Simulation summary

Q: What does rev-vdW-DF2 give for adsorbed MoOI4 on Mo(321) (remark: this method missed its lab check on binding energies; some starts fell apart, so it may be short-lived)?
A: The free energy of adsorption with harmonic vibrational contributions at 200 °C and 10 Pa is -7.01 eV, the free energy of adsorption with harmonic vibrational contributions at 300 °C and 10 Pa is -6.72 eV and the free energy of adsorption with harmonic vibrational contributions at 400 °C and 10 Pa is -6.43 eV.